the gas-phase ion-pair formation e⁻ + HfEtCl2 → HfCl2⁻ + C2H5⁺ + e⁻; CCSD(T)//ωB97X-D3(BJ) (remark: not checked against measurements); thermochemical threshold energy at 0 K: 9.57 eV
gas-phase dissociative ionization e⁻ + ZrF4(NHMe2) → ZrF4 + HNMe2⁺ + 2 e⁻; B2GP-PLYP-D3(BJ)//ωB97X-D3(BJ) (remark: not checked against measurements); thermochemical threshold energy at 0 K: 9.38 eV
gas-phase dissociative electron attachment e⁻ + GaMe2(NHMe) → GaMe2 + NHMe⁻; r2SCAN-D4//ωB97X-D3(BJ) (remark: not checked against measurements); thermochemical threshold energy at 0 K: 3.19 eV
gas-phase dissociative electron attachment e⁻ + Ge(vinyl)4 → Ge(vinyl)3⁻ + C2H3; r2SCAN-D4//ωB97X-D3(BJ) (remark: not checked against measurements); thermochemical threshold energy at 0 K: 1.72 eV
the gas-phase dissociative ionization e⁻ + TiHF3 → TiHF2⁺ + F + 2 e⁻; r2SCAN-D4//ωB97X-D3(BJ) (remark: not checked against measurements); thermochemical threshold energy at 0 K: 14.94 eV
gas-phase dissociative electron attachment e⁻ + GeCl3(OEt) → GeCl3⁻ + OEt; PBE0-D3(BJ)//ωB97X-D3(BJ) (remark: not checked against measurements; a structure keeps a stray imaginary mode); thermochemical threshold energy at 0 K: -0.34 eV
gas-phase dissociative electron attachment e⁻ + Pt(MeCp)Me3 → Pt(MeCp)Me2 + CH3⁻; PBE0-D3(BJ)//ωB97X-D3(BJ) (remark: not checked against measurements); thermochemical threshold energy at 0 K: 2.24 eV
gas-phase dissociative ionization e⁻ + Al(iBu)Cl2 → AlCl2⁺ + iBu + 2 e⁻; B2GP-PLYP-D3(BJ)//ωB97X-D3(BJ) (remark: not checked against measurements); thermochemical threshold energy at 0 K: 11.18 eV
gas-phase DEA reaction SnClBr + e⁻ → SnCl + Br⁻; B2GP-PLYP-D3(BJ)//ωB97X-D3(BJ) (remark: not checked against measurements); thermochemical threshold energy at 0 K: 0.16 eV
gas-phase ion-pair process e⁻ + AlF(NH2) → AlF⁺ + NH2⁻ + e⁻; r2SCAN-D4//ωB97X-D3(BJ) (remark: not checked against measurements); thermochemical threshold energy at 0 K: 11.40 eV
the gas-phase dissociative electron attachment e⁻ + SnFI → SnI⁻ + F; CCSD(T)//ωB97X-D3(BJ) (remark: not checked against measurements); thermochemical threshold energy at 0 K: 3.45 eV
Co(CO)3⁻ + NO channel of dissociative attachment to Co(CO)3(NO) in the gas phase; r2SCAN-D4//ωB97X-D3(BJ) (remark: not checked against measurements; the double hybrid and the other functionals disagree); thermochemical threshold energy at 0 K: 0.51 eV
gas-phase dissociative ionization e⁻ + Si(tBu)Cl3 → Si(tBu)Cl2⁺ + Cl + 2 e⁻; ωB97M-V//ωB97X-D3(BJ) (remark: not checked against measurements); thermochemical threshold energy at 0 K: 11.79 eV
gas-phase dissociative electron attachment e⁻ + GaMe → Ga⁻ + CH3; r2SCAN-D4//ωB97X-D3(BJ) (remark: not checked against measurements; an atom's spin-orbit lowering may be too small); thermochemical threshold energy at 0 K: 2.07 eV
gas-phase dissociative ionization e⁻ + nPrCOOH → CH3CH2CH2CO + OH⁺ + 2 e⁻, parent molecule: butyric acid; ωB97M-V//ωB97X-D3(BJ); thermochemical threshold energy at 0 K: 17.63 eV
the gas-phase dissociative ionization e⁻ + Hf(OiPr)2 → Hf(OiPr) + OiPr⁺ (rearranged) + 2 e⁻; r2SCAN-D4//ωB97X-D3(BJ) (remark: not checked against measurements); thermochemical threshold energy at 0 K: 10.61 eV
the gas-phase dissociative ionization e⁻ + Pd(allyl)(OH) → Pd(OH) + allyl⁺ + 2 e⁻; PBE0-D3(BJ)//ωB97X-D3(BJ) (remark: not checked against measurements); thermochemical threshold energy at 0 K: 10.86 eV
the gas-phase dissociative ionization e⁻ + AsI2 → AsI + I⁺ + 2 e⁻; ωB97M-V//ωB97X-D3(BJ) (remark: not checked against measurements); thermochemical threshold energy at 0 K: 12.20 eV
gas-phase dissociative ionization e⁻ + ZrCl(OEt) → Zr(OEt) + Cl⁺ + 2 e⁻; r2SCAN-D4//ωB97X-D3(BJ) (remark: not checked against measurements; a ground state's spin is unsure); thermochemical threshold energy at 0 K: 18.41 eV
gas-phase dissociative electron attachment e⁻ + SiH3(iPr-amd) → SiH2(iPr-amd) + H⁻, iPr-amd: N,N'-diisopropylacetamidinato; B2GP-PLYP-D3(BJ)//ωB97X-D3(BJ) (remark: not checked against measurements); thermochemical threshold energy at 0 K: 3.16 eV
gas-phase ion-pair dissociation e⁻ + CH2I → CH2⁺ + I⁻ + e⁻; B2GP-PLYP-D3(BJ)//ωB97X-D3(BJ) (remark: not checked against measurements); thermochemical threshold energy at 0 K: 10.07 eV
gas-phase dissociative ionization e⁻ + Mg(NHMe)2 → Mg(NHMe)⁺ + NHMe + 2 e⁻; B2GP-PLYP-D3(BJ)//ωB97X-D3(BJ) (remark: not checked against measurements); thermochemical threshold energy at 0 K: 10.15 eV
the gas-phase dissociative ionization e⁻ + NbBr4 → NbBr3 + Br⁺ + 2 e⁻; r2SCAN-D4//ωB97X-D3(BJ) (remark: not checked against measurements); thermochemical threshold energy at 0 K: 15.46 eV
the gas-phase dissociative electron attachment e⁻ + LaO(OH) → LaO + OH⁻; B2GP-PLYP-D3(BJ)//ωB97X-D3(BJ) (remark: not checked against measurements); thermochemical threshold energy at 0 K: 2.94 eV